[TASK] interstitial H near the interface of orthorhombic Hf0.5Zr0.5O2(100) on amorphous SiO2, 2.7 Å into the amorphous SiO2 from interface 2, bonded to 1 O at charge +1, bonded to 1 Si + 1 Zr at charge -1 (remark: one site in one model; one charge is only metastable; its depth differs with its charge; the same calculation in HSE06 missed its lab check): ε(+1/0) above the valence band of orthorhombic-phase Hf0.5Zr0.5O2 = 6.13 eV